Simulation summary

FrAgPaSe3 in Cmcm | r2SCAN+rVV10 | electrons per atom (filled shells, Ag 4d) 9.7 | band centre from the valence band top (filled shells, Ag 4d) -4.80 eV | electrons per atom (filled shells, Pa 6d) 2.5 | electrons per atom (filled shells, Pa 5f) 1.9 | band centre from the valence band top (filled shells, Pa 5f) -0.96 eV | electrons per atom (filled shells, Se 4p) 4.6
antifluorite Mg2Ge | DFT (r2SCAN) | electrons per atom (filled shells, Ge 4s) 1.7 | band centre from the valence band top (filled shells, Ge 4s) -8.60 eV | electrons per atom (filled shells, Ge 4p) 4.7 | band centre from the valence band top (filled shells, Ge 4p) -2.32 eV
Cs4RbReO6 in C2/m | DFT (r2SCAN) | electrons per atom (filled shells, O 2p) 5.1 | band centre from the valence band top (filled shells, O 2p) -1.62 eV
olivine-type Mg2SiS4 | DFT (r2SCAN) | electrons per atom (filled shells, Si 3p) 2.2 | electrons per atom (filled shells, S 3p) 5.0 | band centre from the valence band top (filled shells, S 3p) -2.13 eV
Ti4NbC3N2 in No. 166 | DFT (r2SCAN) | electrons per atom (filled shells, Ti 3d) 2.5 | band centre from the Fermi level (filled shells, Ti 3d) -3.91 eV | electrons per atom (filled shells, Nb 4d) 3.7 | band centre from the Fermi level (filled shells, Nb 4d) -4.28 eV | electrons per atom (filled shells, C 2p) 3.3 | band centre from the Fermi level (filled shells, C 2p) -4.02 eV
Mg3MoN4 in No. 12 | DFT (r2SCAN) | electrons per atom (filled shells, Mo 4d) 3.8 | band centre from the valence band top (filled shells, Mo 4d) -4.16 eV | electrons per atom (filled shells, N 2p) 4.5 | band centre from the valence band top (filled shells, N 2p) -2.58 eV
LaAg2 in No. 74 | DFT (r2SCAN) | electrons per atom (filled shells, La 5d) 2.3 | band centre from the Fermi level (filled shells, La 5d) -2.01 eV | electrons per atom (filled shells, La 4f) 0.1 | band centre from the Fermi level (filled shells, La 4f) -1.89 eV | electrons per atom (filled shells, Ag 4d) 9.8 | band centre from the Fermi level (filled shells, Ag 4d) -5.09 eV
K2Al2Si3S10 in No. 43 | r2SCAN+rVV10 | electrons per atom (filled shells, K 3p) 6.0 | band centre from the valence band top (filled shells, K 3p) -12.81 eV | electrons per atom (filled shells, Al 3p) 1.6 | electrons per atom (filled shells, Si 3p) 2.2 | electrons per atom (filled shells, S 3p) 4.7 | band centre from the valence band top (filled shells, S 3p) -2.15 eV
MgRu2Ge in No. 63 | DFT (r2SCAN) | electrons per atom (filled shells, Ru 4d) 7.6 | band centre from the Fermi level (filled shells, Ru 4d) -2.21 eV | electrons per atom (filled shells, Ge 4s) 1.4 | band centre from the Fermi level (filled shells, Ge 4s) -9.47 eV | electrons per atom (filled shells, Ge 4p) 2.8 | band centre from the Fermi level (filled shells, Ge 4p) -4.16 eV
C10H13NO5 in No. 2 | r2SCAN+rVV10 | electrons per atom (filled shells, N 2p) 3.5 | band centre from the valence band top (filled shells, N 2p) -6.24 eV
Tl3Cd2PaSe6 in No. 12 | r2SCAN+rVV10 | electrons per atom (filled shells, Pa 5f) 1.7 | band centre from the valence band top (filled shells, Pa 5f) -1.13 eV | electrons per atom (filled shells, Se 4p) 4.6 | band centre from the valence band top (filled shells, Se 4p) -2.05 eV
Sr2Pt4AgSi3 in No. 115 | DFT (r2SCAN) | electrons per atom (filled shells, Pt 5d) 9.1 | band centre from the Fermi level (filled shells, Pt 5d) -3.78 eV | electrons per atom (filled shells, Ag 4d) 9.8 | band centre from the Fermi level (filled shells, Ag 4d) -4.98 eV | electrons per atom (filled shells, Si 3p) 3.0 | band centre from the Fermi level (filled shells, Si 3p) -3.83 eV
PdPt2Cu in R-3m | DFT (r2SCAN) | electrons per atom (filled shells, Pd 4d) 9.3 | band centre from the Fermi level (filled shells, Pd 4d) -2.58 eV | electrons per atom (filled shells, Pt 5d) 9.0 | band centre from the Fermi level (filled shells, Pt 5d) -3.30 eV | electrons per atom (filled shells, Cu 3d) 9.8 | band centre from the Fermi level (filled shells, Cu 3d) -2.29 eV
AcGeBO5 in No. 152 | DFT (r2SCAN) | electrons per atom (filled shells, Ac 6d) 1.0 | band centre from the valence band top (filled shells, Ac 6d) -2.67 eV | electrons per atom (filled shells, Ac 5f) 0.4 | band centre from the valence band top (filled shells, Ac 5f) -2.19 eV | electrons per atom (filled shells, Ge 4s) 0.5 | band centre from the valence band top (filled shells, Ge 4s) -7.11 eV
AuSbSe in No. 7 | r2SCAN+rVV10 | electrons per atom (filled shells, Se 4p) 4.5 | band centre from the valence band top (filled shells, Se 4p) -3.41 eV
NaTlGaI3 in No. 11 | r2SCAN+rVV10 | electrons per atom (filled shells, Tl 6s) 1.9 | band centre from the valence band top (filled shells, Tl 6s) -4.81 eV | electrons per atom (filled shells, Tl 6p) 1.0 | electrons per atom (filled shells, Ga 4s) 1.5 | band centre from the valence band top (filled shells, Ga 4s) -4.75 eV | electrons per atom (filled shells, Ga 4p) 1.5